| formula | space group | method | frequency of the lowest Γ-point optical mode (negative values denote imaginary frequencies) [cm^-1] |
|---|---|---|---|
| YSiGeNbSe8 | I-4m2 | LDA | -52.87 |